DFT results

Crystal, Functional, Interface distance d_int [Å]
CoAl(110) on SrO-ended SrTiO3(001) (cubic perovskite structure), r2SCAN+rVV10, 2.62